Cd2ZnSSe2 in P3m1
functional: r2SCAN
calculated smallest valence-to-conduction band gap at the same k-point: 1.254 eV

IrPt in I41/amd, (001)-oriented surface, 15.5 Å thick layer
functional: PET-MAD-S 1.6 (machine-learned potential)
surface energy per unit area: 2.5 J m⁻²